DFT results

We ran r²SCAN on Mn₂Ga₅ (P4/mbm) and found that its pressure dependence ∂ν_i/∂P of the highest-frequency vibration is 6.0 cm-1/GPa, its Grüneisen parameter of the highest-frequency mode is 1.89, its minimum Grüneisen coefficient of vibrational modes with wavenumbers of at least 50 cm-1 is 0.5 and its K_0 is 82 GPa.
When BaBiVO5 (P-1) is calculated with r²SCAN, the formation energy per atom is -2.52 eV per atom.
When maslovite (BiPtTe) is calculated with PBEsol with spin–orbit coupling, the λ is 0.59, the percentage of the electron-phonon coupling constant λ from the three lowest branches is 23 %, the T_c is 1.3 K, the anisotropic superconducting transition temperature is 1.6 K, the Tc (McMillan) is 1.4 K and the Tc (Allen-Dynes) is 1.5 K. Experiment gives BiPtTe (C2, Pa-3) a superconducting temperature of 1.15 K.
When CaMnOSe (Cmc2₁) is calculated with r²SCAN, the mass-specific isochoric heat capacity at 298 K is 0.467 J g⁻¹ K⁻¹.
When Cu₂Al₂Se₃S (C2) is calculated with r²SCAN (remark: without LO-TO splitting), the top zone-centre optical mode is 411 cm-1.
When BaAgAuGeSe₄ (C2) is calculated with r2SCAN with spin–orbit coupling (remark: The undoped crystal's own electrons and holes change the coefficient by 10 μV/K or more up to 10¹⁸ per cm³ at 600 K and up to 10¹⁹ at 900 K, and the second set's often at heavier doping and lower temperature too. Those values hang on the gap, and on giving electrons and holes the same relaxation time. r2SCAN usually makes a gap too narrow. HSE06 gives these bands a gap of 0.81 eV), the intrinsic thermopower at 300 K is 90 μV K⁻¹, the intrinsic thermopower at 600 K is 49 μV K⁻¹ and the intrinsic thermopower at 900 K is 37 μV K⁻¹.
We ran r2SCAN with spin–orbit coupling on holes in the valence band of Ti₃SnO₇ (P2₁/m) and found that its thermopower at 300 K for a doping level of 1e+18 cm⁻³ is 691 μV K⁻¹, its thermopower at 300 K for a doping level of 1e+19 cm⁻³ is 493 μV K⁻¹, its thermopower at 300 K for a doping level of 1e+20 cm⁻³ is 296 μV K⁻¹ and its thermopower at 300 K for a doping level of 1e+21 cm⁻³ is 110 μV K⁻¹.
When holes in the valence band of Li₂CaHfF₈ (I-4) is calculated with r2SCAN with spin–orbit coupling (remark: The holes are so heavy that they may hop rather than move in bands, which the calculation assumes), the thermopower at 600 K for a doping level of 1e+18 cm⁻³ is 880 μV K⁻¹, the thermopower at 600 K for a doping level of 1e+19 cm⁻³ is 682 μV K⁻¹, the thermopower at 600 K for a doping level of 1e+20 cm⁻³ is 483 μV K⁻¹ and the thermopower at 600 K for a doping level of 1e+21 cm⁻³ is 284 μV K⁻¹.
When Au2Al (Pnma) is calculated with r²SCAN, the pressure dependence ∂ν_i/∂P of the highest-frequency vibration is 3.7 cm-1/GPa, the Grüneisen parameter of the highest-frequency mode is 1.61, the minimum Grüneisen coefficient of vibrational modes with wavenumbers of at least 50 cm-1 is 1.5 and the K_0 is 136 GPa.
When holes in the valence band of Ti₉SnO₂₀ (C2/m) is calculated with r2SCAN with spin–orbit coupling, the thermopower at 300 K for a doping level of 1e+18 cm⁻³ is 581 μV K⁻¹, the thermopower at 300 K for a doping level of 1e+19 cm⁻³ is 383 μV K⁻¹, the thermopower at 300 K for a doping level of 1e+20 cm⁻³ is 193 μV K⁻¹ and the thermopower at 300 K for a doping level of 1e+21 cm⁻³ is 54 μV K⁻¹.
We ran r²SCAN on PtSnO4 (I41md) and found that its peak center of the strongest Raman line is 703 cm-1, its area percentage of the strongest Raman peak is 22, its scattering efficiency of the most intense Raman band is 500 ×10⁻⁹ per cm per sr, its Raman efficiency (total) is 2200 ×10⁻⁹ per cm per sr and its isotropic average of the electronic dielectric tensor is 6.49.
When MgCdS₂ (P-4m2) is calculated with r²SCAN (remark: signs depend on the cell's orientation), the optical-phonon contribution to the Pockels tensor element r51 is 0.54 pm/V and the optical-phonon contribution to the Pockels tensor element r13 is 0.39 pm/V.